First-principles data

Formula  Functional  Remark  Result
surface reaction CH<sub>3</sub>CHCH* → CH<sub>3</sub>CCH* + H* on the Al-terminated γ-TiAl(110) surface  harmonic transition-state theory on rev-vdW-DF2  this method missed its lab check on barriers; the saddle is mainly another motion than the bond's breaking  200 °C forward rate constant, log10(k/s⁻¹) 7.9; 300 °C forward rate constant, log10(k/s⁻¹) 8.7; 400 °C forward rate constant, log10(k/s⁻¹) 9.4; base-10 logarithm of the per-site reverse rate constant in s⁻¹ at 300 °C and unit coverages 2.3
reaction NH2* + O* → NH* + OH* on Ni/Si-terminated NiSi(010) (axes b < a < c)  harmonic transition-state theory on optB88-vdW//rev-vdW-DF2  the same calculation in rev-vdW-DF2 missed its lab check on barriers  lg(k<sub>f</sub>/s⁻¹) at 200 °C, site-normalised, unit coverages 3.1; lg(k<sub>f</sub>/s⁻¹) at 300 °C, site-normalised, unit coverages 4.8; lg(k<sub>f</sub>/s⁻¹) at 400 °C, site-normalised, unit coverages 6.0; base-10 logarithm of the per-site reverse rate constant in s⁻¹ at 300 °C and unit coverages 5.9